DFT results

r2SCAN run on baddeleyite-type HfO2, Si-vacancy pair (SiHf–VO), charge +2, on the O site with 3 Hf at 2.04 to 2.14 Å and the O site with 4 Hf at 2.14 to 2.25 Å, atom: Hf with 6 O at 2.02 to 2.21 Å, 2.2 Å from the defect finished: ground-state Bader charge of Hf = 2.61 e, Δq_Bader(Hf) relative to the pristine bulk = -0.04 e